Calculated properties

According to DFT-r2SCAN, Pt₃SrO₆ in Cmmm, orthorhombic has a B0 of 201 GPa.
At the DFT-r2SCAN level, Fe5Co6Ge in Immm shows a B0 of 197 GPa.
At the r2SCAN+U level, BaCr₃P₄O₁₄ in P2₁/c, monoclinic shows a B0 of 62 GPa.
According to DFT-r2SCAN, In₅Pd₂Sc₄ in Pbam, orthorhombic has a B0 of 84 GPa.
At the r2SCAN+rVV10 level, La₄As₃S in Cmmm, orthorhombic shows a B0 of 75 GPa.
According to DFT-r2SCAN, Sn₃CoFe₂ in Cmmm, orthorhombic has a B0 of 94 GPa.
At the DFT-r2SCAN level, Al₂Ge₂O₇ in C2/c, monoclinic shows a B0 of 121 GPa.
According to DFT-r2SCAN, Ga₃Pd₄Ge in R3, rhombohedral has a B0 of 141 GPa.
At the r2SCAN+rVV10 level, Au₂BaS₂ in I4₁/amd, tetragonal shows a B0 of 42 GPa.
At the r2SCAN+rVV10 level, Ge₂SeS in P2₁/m, monoclinic shows a B0 of 30 GPa.
According to DFT-r2SCAN, MnNiAs in P-62m has a B0 of 118 GPa.
According to r2SCAN+U, FeLi₄Si₂O₇ in Cc, monoclinic has a B0 of 88 GPa.
According to DFT-r2SCAN, CaNi4In6 in P-6m2 has a B0 of 91 GPa.
At the DFT-r2SCAN level, GaFe₃C in R3̄m, rhombohedral shows a B0 of 159 GPa.
According to DFT-r2SCAN, Ba₁₀P₆O₂₄S in P3̄, trigonal has a B0 of 66 GPa.
At the DFT-r2SCAN level, La3Sn7 in Cmmm shows a B0 of 55 GPa.
At the r2SCAN+U level, Ni₃Se₄O₁₀Cl₂ in C2/m, monoclinic shows a B0 of 49 GPa.
According to r2SCAN+U, MnNa₂O₃ in C2/m, monoclinic has a B0 of 114 GPa.
According to r2SCAN+rVV10, MgAu2 in I4/mmm has a B0 of 114 GPa.
At the r2SCAN+rVV10 level, luzonite Ga3AlAs4 in P-43m shows a B0 of 76 GPa.
At the DFT-r2SCAN level, Ni₃MgSi₂ in P6/mmm, hexagonal shows a B0 of 159 GPa.
At the DFT-r2SCAN level, IrCoCa₂O₆ in P2₁/c, monoclinic shows a B0 of 160 GPa.
At the DFT-r2SCAN level, inverse Heusler CoFe₂Si in F4̄3m, cubic shows a B0 of 218 GPa.
According to DFT-r2SCAN, alpha-ZnP₂O₆ has a B0 of 87 GPa.